Calculated properties

| Formula | System | Functional | Remark | Result |
|---|---|---|---|---|
| clean Rh(111) | Cl atom (bonded to 3 Rh of the surface) of the adsorbed product of the step TaCl5 → TaCl4* + Cl*, at a coverage of 1.01/nm² | PBEsol ΔSCF on r2SCAN+rVV10 geometries | not checked against measurements; the product may have lower forms | ΔEB(Cl 2p3/2) + Φ(adsorbate-free surface), relative to the average over 5 Cl bonded to Ta in gaseous TaCl5 -2.02 eV |
| amorphous HfO2 with 6.7 F atoms/nm² | Cl atom (bonded to Hf, and to Hf of the surface) of intact adsorbed HfCl4, at a coverage of 0.84/nm² | HSE06 ΔSCF on r2SCAN+rVV10 geometries | not checked against measurements; one small patch, and a learned potential made the glass; the surface is metastable, as it has a lower form; a bond of the surface opens | ΔBE(Cl 2p3/2) vs. Cl bonded to Hf in HfCl4(g) -1.91 eV |
| CoSi2(111) without adsorbates, its outer trilayer consisting of one Co plane between two Si planes | Cl atom (in Cl5W; bonded to W, and to Si of the surface; one of 2 alike) of reacted WCl6 (split into Cl5W (on Co and Si) and Cl (on Si)), at a coverage of 0.91/nm² | r2SCAN ΔSCF on r2SCAN+rVV10 geometries | not checked against measurements; other products may be lower | BE(Cl 2p3/2) + Φ(adsorbate-free surface) − BE(Cl 2p3/2, Cl bonded to W in WCl6 gas) -1.47 eV; Cl 2p3/2 BE shift, initial-state part (adsorbate-free surface WF added, reference: Cl bonded to W in gas-phase WCl6) 0.61 eV; Cl 2p3/2 BE shift due to final-state effects, referenced to Cl bound to W in WCl6 vapor (WF of the adsorbate-free surface added to the BE) -2.08 eV |
| bare C54-TiSi2(001) | Cl atom (in Cl3Mo; bonded to Mo) of reacted MoCl5 (split into Cl3Mo (on Si and Ti) and 2 × Cl (on Ti)), coverage 0.64 per nm² | RPBE ΔSCF on r2SCAN+rVV10 geometries | not checked against measurements; the thin slab distorts; the surface is metastable, as it has a lower form; may be in another magnetic state; other products may be lower | BE(Cl 2p3/2) + Φ(adsorbate-free surface) − BE(Cl 2p3/2, Cl bonded to H in HCl gas) -6.32 eV |
| α-quartz SiO2(0001) surface at a geminal hydroxyl coverage of 9.7 nm⁻² | Cl atom (bonded to Si; one of 2 alike) of intact adsorbed SiCl2, at a coverage of 0.70/nm² | r2SCAN ΔSCF on r2SCAN+rVV10 geometries | not checked against measurements | ΔBE(Cl 2p3/2) vs. Cl bonded to Si in SiCl2(g) -1.61 eV; initial-state contribution to the chlorine 2p3/2 chemical shift from chlorine bonded to silicon in SiCl2 vapour -0.75 eV; Cl 2p3/2 BE shift due to final-state effects, referenced to Cl bound to Si in SiCl2 vapor -0.86 eV |
| distorted, bare (100) slab of cubic TaN | Cl atom (in ClMoO2; bonded to Mo) of the adsorbed product of the step MoO2Cl2 → MoO2Cl* + Cl*, at a coverage of 0.65/nm² | PBEsol ΔSCF on r2SCAN+rVV10 geometries | not checked against measurements; the thin slab distorts; the surface is metastable, as it has a lower form; the program warned about the relaxation's electronic state; the slab is probably too thin, so it may be 0.4 eV off; the product may have lower forms | BE(Cl 2p3/2) + Φ(adsorbate-free surface) − BE(Cl 2p3/2, Cl bonded to Mo in MoO2Cl2 gas) -4.85 eV |
| bare MgO(100) | Cl atom (in Cl3Si; bonded to Si, and to Mg of the surface; Cl-Si 2.19 Å, Cl-surface Mg 2.67 Å; one of 2 alike) of the adsorbed product of the step Si2Cl6 → SiCl3* + SiCl3* (SiCl3 = trichlorosilyl), coverage 0.71 per nm² | HSE06 ΔSCF on r2SCAN+rVV10 geometries | not checked against measurements; the product may have lower forms | ΔBE(Cl 2p3/2) vs. Cl bonded to Si in Si2Cl6(g) -3.29 eV |
| clean Ta(110) | Cl atom (bonded to 3 Ta of the surface; one of 2 alike) of reacted SiHCl3 (split into ClSi (on Ta), H (on Ta) and 2 × Cl (on Ta)), at a coverage of 0.81/nm² | r2SCAN ΔSCF on r2SCAN+rVV10 geometries | not checked against measurements; other products may be lower | BE(Cl 2p3/2) + Φ(adsorbate-free surface) − BE(Cl 2p3/2, Cl bonded to Si in SiHCl3 gas) -2.08 eV; Cl 2p3/2 BE shift, initial-state part (adsorbate-free surface WF added, reference: Cl bonded to Si in gas-phase SiHCl3) 1.13 eV; Cl 2p3/2 BE shift due to final-state effects, referenced to Cl bound to Si in SiHCl3 vapor (WF of the adsorbate-free surface added to the BE) -3.21 eV |